Compound & Method & Remark & Energy barrier measured from the isolated adsorbed reactants [eV] \\
\hline
step H$_{2}$* + O* → OH* + H* on the (10-11) facet of Ru & r²SCAN+rVV10//rev-vdW-DF2 & the same calculation in rev-vdW-DF2 missed its lab check & 1.09 \\